Ag3Pt2 [R-3m]
functional: HISS
theoretical bandgap energy: 0.0 eV

WO3 (tungsten(VI) oxide) [P-421m], -0.75% biaxial strain in the (100) plane
functional: r2SCAN+rVV10
remark: doubtful: the cells may differ in a second way, such as a distortion that only some of them made, so their differences needn't come from the stated change
theoretical bandgap energy: 1.9 eV
expt.: unstrained WO3 (P21/c): band gap = 2.7 eV (indirect)